Computed values

Compound, Functional, Remark, ΔE‡ from the separately adsorbed reactants [eV]
the reaction NH* + O* → OH* + N* on Mo/N-terminated β-Mo2N(001), r2SCAN+rVV10//rev-vdW-DF2, "the same calculation in rev-vdW-DF2 missed its lab check; the barrier may be too low, as DFT didn't follow the whole path; a much lower path may exist", 1.19